DFT results

r2SCAN run on Al2Cu3Nd (Cmmm) finished: energy of formation = -0.42 eV/atom
r2SCAN run on (11-22)-oriented Ti10ScAs12 surface (P31m) finished: surface energy = 1.12 J/m2
PET-MAD, on structures that it relaxed and DFT didn't run on (10-12)-oriented RhThP surface (P63/mmc) (remark: on (10−12), nearest to Rh) finished: energy of CH4's fragments side by side by a learned potential, which relaxed the structures = -0.56 eV
r2SCAN run on (10-10)-oriented Ir3Ho5 surface (P63/mcm) finished: surface energy = 1.30 J/m2
VASP (PBEsol) run on germanium-doped GaAs (doping level 1×10¹⁷/cm³, strain +0.45%) (remark: the next with an even envelope) finished: splitting to the next level = 14.8 meV
PBEsol run on 4H-C drift layer (6 µm, 5e16 cm⁻³ doping) finished: energy above the binaries = 9.4 meV per atom
VASP (PBEsol with hybrid band edges) run on ZnTe grown at 1000 °C (anion share 0.22) with As at a doping level of 10^19.25 cm⁻³ finished: log10 of the holes per cm³ = 19.23, log10 of the compensating charge per cm³ = 17.94, supersaturation = -0.160 eV
r2SCAN run on U2NiC2 (I4/mmm) finished: density = 12.73 g/cm³, energy above competing phases = -11 meV/atom, cohesive energy = 6.45 eV/atom, states at Fermi level = 0.48 per eV per atom
r2SCAN run on ZrNbGe (Pnma) finished: density = 7.64 g/cm³, energy above competing phases = 14 meV/atom, cohesive energy = 6.10 eV/atom, states at Fermi level = 0.51 per eV per atom
r2SCAN run on AlNiAc (P-62m) finished: density = 7.88 g/cm³, energy above competing phases = 81 meV/atom, cohesive energy = 4.30 eV/atom, states at Fermi level = 0.74 per eV per atom
r2SCAN+rVV10 run on IrLiP (P4/nmm) finished: density = 8.52 g/cm³, cohesive energy = 4.91 eV/atom, states at Fermi level = 0.45 per eV per atom
VASP (r2SCAN) with the Fermi model run on 30 nm of Ge with 3.1×10²⁰ cm⁻³ Ga on 1×10¹⁷ cm⁻³ P, after 20 s at 630 °C finished: active dopant at the surface = 30.8 10¹⁹ cm⁻³